First-principles data

compound  symmetry  theory  remark  result
HfSn2GeO8  Pmmm  r2SCAN-L  -  hole eff. mass (directional harmonic avg.) 1.862 m_0
FrAgO2  Cmcm  PBEsol+U  doubtful  hole eff. mass (directional harmonic avg.) 2.556 m_0
ordered Mg0.5Zn0.5SiP2  Cm  r2SCAN+rVV10  doubtful  hole eff. mass (directional harmonic avg.) 0.551 m_0
ordered Mg0.25Hg0.25Zn0.5Te  P-4m2  PBEsol+D3  -  hole eff. mass (directional harmonic avg.) 0.211 m_0; Hill-averaged shear modulus G_H 14.59 GPa; E_Hill 40.25 GPa; single-crystal elastic constant C11 83.87 GPa; single-crystal elastic constant C12 34.13 GPa
SrAg2S2  P-3m1  LDA (VWN)  -  hole eff. mass (directional harmonic avg.) 0.293 m_0
CsRbO2  Imm2  mBJ  -  hole eff. mass (directional harmonic avg.) 2.646 m_0
ordered Zn0.5Cd0.5I2  P222_1  PBEsol  -  hole eff. mass (directional harmonic avg.) 0.650 m_0
NaMg3ZnPAs2  Pmm2  PBEsol  doubtful  hole eff. mass (directional harmonic avg.) 0.325 m_0
Ca4AsS2Cl  I4/mmm  mTASK  -  hole eff. mass (directional harmonic avg.) 0.665 m_0
Sc2WN4  Fddd  PBEsol  -  hole eff. mass (directional harmonic avg.) 0.924 m_0; Hill-averaged shear modulus G_H 57.66 GPa; E_Hill 153.5 GPa; VRH Poisson's ratio 0.331; longitudinal wave speed c_L in a polycrystal 6.087 km/s
GaAl4As2N3  C2  r2SCAN  -  hole eff. mass (directional harmonic avg.) 1.201 m_0
SnPb3STe2Se  Pm  optB88-vdW  doubtful: the gap is so narrow that the bands may be inverted  hole eff. mass (directional harmonic avg.) 0.219 m_0
KPbTlBr6  P312  LDA  doubtful  hole eff. mass (directional harmonic avg.) 3.584 m_0
ordered In0.75Ga0.25S  R3m  SG4  -  hole eff. mass (directional harmonic avg.) 0.325 m_0
KAu2PSe4  I222  PBEsol  -  hole eff. mass (directional harmonic avg.) 0.389 m_0
La2YTl3S3TeSe2  P1  r2SCAN  -  hole eff. mass (directional harmonic avg.) 0.415 m_0; maximum zone-centre vibrational frequency of the computational cell 230.6 cm-1; mixing enthalpy with respect to Cm La3Tl3S3TeSe2 and Cm Y3Tl3S3TeSe2 4.455 meV per atom